hexagonal Pd₂Si₃ (space group P6₃/mmc), uniaxial [0001] strain of -1.2%; rev-vdW-DF2; density of states within about 0.2 eV of the Fermi level: 0.289 states/eV per atom; energy relative to the unstrained cell: 1.364 meV/atom; uniaxial stress, positive in tension: -2.283 GPa